Computed values

Q: What does RPBE//rev-vdW-DF2 give for the reaction Ti(N(CH3)2)4* + H* → Ti(N(CH3)2)3* + HN(CH3)2* on Si-terminated C54-TiSi2(111) (remark: a lower path, on which other bonds change too, may exist; the barrier may be far too high, as the path may not begin at the reactant's lowest pose; only an estimate, as no saddle converged)?
A: The activation barrier from the separately adsorbed reactants is 0.80 eV.

Q: What does RPBE//rev-vdW-DF2 give for Ni(tmeda)Cl<sub>2</sub>* + Al(C<sub>2</sub>H<sub>5</sub>)<sub>2</sub>* → Ni(tmeda)Cl* + Al(C<sub>2</sub>H<sub>5</sub>)<sub>2</sub>Cl* on the Al/Ni-terminated NiAl(110) surface (tmeda: tetramethylethylenediamine) (remark: further bonds break past the saddle)?
A: The activation barrier from the separately adsorbed reactants is 0.51 eV.

Task: estimate the rev-vdW-DF2 result for TaNF<sub>4</sub>* + H* → TaNF<sub>3</sub>* + HF* on the N-terminated ε-TaN(10-11) surface (remark: this method missed its lab check; a lower path, on which other bonds change too, may exist; a much lower path may exist; a reactant or product has no intact minimum).
Answer: activation barrier from the separately adsorbed reactants 2.47 eV

Task: estimate the rev-vdW-DF2 result for Mo(CH<sub>2</sub>CHCH<sub>2</sub>)* + O* → Mo* + CH<sub>2</sub>CH(CH<sub>2</sub>)O* on Mo(111) (remark: this method missed its lab check; the saddle has no imaginary mode on a rigid slab; the saddle is only one stage's, and another may be higher; DFT didn't follow the whole path).
Answer: activation barrier from the separately adsorbed reactants 2.12 eV

Task: estimate the rev-vdW-DF2 result for the conversion of MoO(OH)Br<sub>2</sub>* and H* into MoOBr<sub>2</sub>* and H<sub>2</sub>O* over the silicon-terminated (10-11) facet of hexagonal MoSi<sub>2</sub> (remark: this method missed its lab check; only an estimate, as no saddle converged).
Answer: activation barrier from the separately adsorbed reactants 1.21 eV

Q: What does optB88-vdW//rev-vdW-DF2 give for the reaction RuCl4* + AlH3* → AlH3Cl* + RuCl3* on Al-terminated RuAl(100) (remark: the same calculation in rev-vdW-DF2 missed its lab check)?
A: The activation barrier from the separately adsorbed reactants is 0.62 eV.

Q: What does optB88-vdW//rev-vdW-DF2 give for the reaction CCHCHCHC* + O* → CCHCCHC* + OH* on Co(0001) (remark: the same calculation in rev-vdW-DF2 missed its lab check)?
A: The activation barrier from the separately adsorbed reactants is 1.98 eV.

Q: What does r²SCAN+rVV10//rev-vdW-DF2 give for cyclo[CCHCHCHCHCH](ads) + O(ads) → cyclo[CCCHCHCHCH](ads) + OH(ads) on Rh(111) (remark: the same calculation in rev-vdW-DF2 missed its lab check; the slab's lower magnetic state isn't used)?
A: The activation barrier from the separately adsorbed reactants is 1.62 eV.